Simulation summary

- cubic ZnSe, Vac_Se, μ_tot(q = +1) = 1 μB, μ_tot(q = 0) = 0 μB: HISS (remark: one charge is never the lowest (negative U); such values missed their lab check) vertical emission energy if radiative (electron capture at charge +1) 0.25 eV, vertical photoionization energy (hole release from charge +1) 2.61 eV
- HfZrO4 in Pc, vacancy of O next to interstitial H, on the O site with 2 Hf + 1 Zr neighbours at a mean 2.11 Å, net spin 1 μB at charge +2 and 0 μB at charge +1, in a metastable form at charge +1: HISS (remark: one charge is never the lowest (negative U); the pair isn't bound at some charges; the host also self-traps holes; such values missed their lab check) vertical emission energy if radiative (hole capture at charge +1) 3.71 eV, vertical photoionization energy (hole release from charge +2) 5.70 eV
- beta-Ga2O3 in C2/m, K on Ga's site, on the Ga site with 6 O neighbours at a mean 2.00 Å, net spin 1 μB at charge +1 and 0 μB at charge 0: r²SCAN (remark: the same atoms are lower as another defect; such energies were too low in their lab check) vertical emission energy if radiative (electron capture at charge +1) 1.55 eV
- monoclinic HfO2, Si_Hf-C_O associate, 4-fold Hf-coordinated O site, mean distance 2.20 Å, total magnetic moment 1 μB for q = +1 and 0 μB for q = 0: DD-r²SCAN (remark: it has rearranged away from the named sites; one charge is never the lowest (negative U); such values missed their lab check) vertical emission energy if radiative (electron capture at charge +1) 1.26 eV, vertical photoionization energy (electron release from charge 0) 3.72 eV
- 4H-SiC, Zn_Si, at the h site of Si, total magnetic moment 1 μ_B for q = -1 and 0 μ_B for q = -2: r²SCAN (remark: such energies were too low in their lab check) vertical emission energy if radiative (electron capture at charge -1) 1.31 eV, vertical photoionization energy (electron release from charge -2) 1.85 eV, vertical emission energy if radiative (hole capture at charge -2) 0.76 eV, vertical photoionization energy (hole release from charge -1) 1.30 eV
- α-Al2O3 in R-3c, Fe_i, spin state with total moment 0 μB for defect charge +2 and 1 μB for defect charge +1, metastable form of the defect at charge +1: r²SCAN (remark: the spin is unsure; a lower electronic state was found; such energies were too low in their lab check) vertical emission energy if radiative (electron capture at charge +2) 1.32 eV, vertical photoionization energy (electron release from charge +1) 4.47 eV, vertical emission energy if radiative (hole capture at charge +1) 2.68 eV, vertical photoionization energy (hole release from charge +2) 5.83 eV
- diamond cubic Si, Te_Si-C_Si associate, μ_tot(q = +1) = 1 μB, μ_tot(q = 0) = 0 μB: r²SCAN (remark: such energies were too low in their lab check) vertical emission energy if radiative (electron capture at charge +1) 0.40 eV, vertical photoionization energy (electron release from charge 0) 0.58 eV, vertical emission energy if radiative (hole capture at charge 0) 0.19 eV, vertical photoionization energy (hole release from charge +1) 0.38 eV
- cubic Y2O3, Sn_Y, 6-fold O-coordinated Y site, mean distance 2.28 Å, total magnetic moment 1 μB for q = 0 and 0 μB for q = -1: DD-r²SCAN (remark: one charge is never the lowest (negative U); the host also self-traps holes; such values missed their lab check) vertical emission energy if radiative (hole capture at charge -1) 2.85 eV, vertical photoionization energy (hole release from charge 0) 5.79 eV
- 2H-AlN, Os_Al, μ_tot(q = +3) = 2 μB, μ_tot(q = +2) = 1 μB: DD-r²SCAN (remark: such values missed their lab check) vertical emission energy if radiative (electron capture at charge +3) 4.95 eV, vertical photoionization energy (electron release from charge +2) 6.41 eV, vertical emission energy if radiative (hole capture at charge +2) 0.24 eV, vertical photoionization energy (hole release from charge +3) 1.70 eV
- beta-Si3N4 in P63/m, C on Si's site next to Ge on Si's site, net spin 1 μB at charge -1 and 0 μB at charge -2: HSE06 (remark: such energies were too low in their lab check) vertical emission energy if radiative (electron capture at charge -1) 0.21 eV, vertical photoionization energy (electron release from charge -2) 3.44 eV, vertical emission energy if radiative (hole capture at charge -2) 2.33 eV, vertical photoionization energy (hole release from charge -1) 5.56 eV
- cubic In2O3, Co_In, indium site having 6 oxygen neighbours, mean distance 2.18 Å, excess of spin-up over spin-down worth 1 μB at charge +1 and 2 μB at charge 0, charge 0 relaxed to a metastable form: HSE06 (remark: a lower electronic state was found; the host also self-traps holes; such energies were too low in their lab check) vertical emission energy if radiative (hole capture at charge 0) 0.25 eV, vertical photoionization energy (hole release from charge +1) 2.23 eV
- monoclinic ZrO2 in P21/c, Pt_Zr, μ_tot(q = +2) = 2 μB, μ_tot(q = +1) = 1 μB: HISS (remark: the same atoms are lower as another defect; such values missed their lab check) vertical emission energy if radiative (electron capture at charge +2) 4.61 eV
- A-La2O3, Cr_La, μ_tot(q = +3) = 0 μB, μ_tot(q = +2) = 1 μB: HISS (remark: a lower electronic state was found; such values missed their lab check) vertical emission energy if radiative (electron capture at charge +3) 3.69 eV
- MgO in Fm-3m, C_O, μ_tot(q = +6) = 0 μB, μ_tot(q = +5) = 1 μB: HSE06 (remark: it has rearranged away from the named sites; one charge is never the lowest (negative U); an unsure charge correction; such energies were too low in their lab check) vertical emission energy if radiative (electron capture at charge +6) 4.35 eV, vertical photoionization energy (hole release from charge +6) 2.19 eV
- wurtzite ZnO in P63mc, P_O, μ_tot(q = +4) = 1 μB, μ_tot(q = +3) = 0 μB: r²SCAN (remark: it has rearranged away from the named sites; one charge is never the lowest (negative U); the same atoms are lower as another defect; an unsure charge correction; one charge would lose its carrier to a band; such energies were too low in their lab check) vertical emission energy if radiative (electron capture at charge +4) 0.40 eV, vertical photoionization energy (hole release from charge +4) 0.86 eV
- rutile GeO2 in P42/mnm, Zn on Ge's site, net spin 2 μB at charge 0 and 1 μB at charge -1, in a metastable form at charge 0: HSE06 (remark: such energies were too low in their lab check) vertical emission energy if radiative (electron capture at charge 0) 2.55 eV, vertical photoionization energy (hole release from charge 0) 1.22 eV
- wurtzite GaN, Vac_Ga-Zn_Ga associate, spin state with total moment 0 μB for defect charge 0 and 1 μB for defect charge -1, metastable form of the defect at charge -1: HSE06 (remark: the same atoms are lower as another defect; such energies were too low in their lab check) vertical emission energy if radiative (electron capture at charge 0) 0.19 eV, vertical photoionization energy (electron release from charge -1) 2.16 eV, vertical emission energy if radiative (hole capture at charge -1) 1.05 eV, vertical photoionization energy (hole release from charge 0) 3.02 eV
- Si2N2O in Cmc21, Mn on Si's site, net spin 4 μB at charge -1 and 5 μB at charge -2: HISS (remark: such values missed their lab check) vertical emission energy if radiative (electron capture at charge -1) 2.18 eV, vertical photoionization energy (electron release from charge -2) 4.47 eV, vertical emission energy if radiative (hole capture at charge -2) 2.96 eV, vertical photoionization energy (hole release from charge -1) 5.25 eV
- zinc-blende GaAs, H_i-O_As associate, μ_tot(q = +2) = 0 μB, μ_tot(q = +1) = 1 μB: HSE06 (remark: one charge is never the lowest (negative U); such energies were too low in their lab check) vertical emission energy if radiative (electron capture at charge +2) 0.25 eV, vertical photoionization energy (electron release from charge +1) 1.34 eV, vertical photoionization energy (hole release from charge +2) 1.10 eV
- rutile SnO2 in P42/mnm, Co on Sn's site, net spin 2 μB at charge +1 and 1 μB at charge 0: DD-r²SCAN (remark: the spin is unsure; such values missed their lab check) vertical emission energy if radiative (electron capture at charge +1) 2.91 eV, vertical photoionization energy (electron release from charge 0) 3.99 eV, vertical photoionization energy (hole release from charge +1) 1.08 eV
- C in Fd-3m, Ir_C, μ_tot(q = +1) = 0 μB, μ_tot(q = 0) = 1 μB: HISS (remark: such values missed their lab check) vertical emission energy if radiative (electron capture at charge +1) 2.25 eV, vertical photoionization energy (electron release from charge 0) 2.90 eV, vertical emission energy if radiative (hole capture at charge 0) 3.11 eV, vertical photoionization energy (hole release from charge +1) 3.77 eV